Formula; Symmetry; System; Theory; Remark; Result
SrCaHf2Sb4; P2/m; -; SCAN+rVV10; doubtful: it includes the strain energy of another functional's geometry; mixing energy relative to CaHfSb2 and SrHfSb2 in the R-3m structure 5.614 meV per atom
ordered Mg0.4Cd0.6Te; No. 119; (100) surface, 6.9 Å film; PBEsol+D3(BJ); -; electron affinity 3.46 eV
potassium sodium gold carbide (K2NaAu3C6); No. 12; -; HSE06; doubtful: it includes the strain energy of another functional's geometry; mixing energy relative to NaAuC2 and KAuC2 in the P4/mmm structure 12.13 meV per atom
ytterbium magnesium germanide (YbMgGe); No. 62; (100) surface, 3.6 Å film; PBEsol; -; electron affinity 2.53 eV